Computed values

At the DFT (r2SCAN) level, LaY₅Rh₆ [Immm] shows a DOS at the Fermi level of 0.51 per eV per atom. According to DFT (r2SCAN), Pd₃SnSb₂ [P2₁/m] has a DOS at the Fermi level of 0.44 per eV per atom.